Computed values

According to r2SCAN+rVV10, CH3F adsorbed on the α-quartz SiO2 (0001) surface (9.7 geminal silanols nm⁻²) (molecular adsorption, coverage 0.70 nm⁻²) has a smallest interatomic distance between non-bonded adsorbate F and surface Si atoms of 3.12 angstrom, a largest-magnitude change in C-F bond length on adsorption (signed) of 0.012 angstrom and a largest-magnitude change in C-H bond length on adsorption (signed) of -0.002 angstrom.